Computed values

aqueous conversion of [YCl(OH)(H2O)6]⁺ (dodecahedral, singlet) to [YCl(OH)(H2O)5]⁺ (pentagonal bipyramidal, singlet), balanced by liquid water by LC-ωPBE-D3(BJ)/SMD//B3LYP-D4 with no outer waters (remark: not checked against measurements) => standard Gibbs energy change (ΔG°, 25 °C) -1.4 kJ/mol
pseudomorphic Pt on bare TiC(100) by r²SCAN+rVV10 => lattice mismatch strain with respect to the film's own fcc (100) (positive for a film in tension) 10.1 %, equi-biaxial in-plane strain referenced to volume-matched bcc (100) (positive = tensile) -1.9 %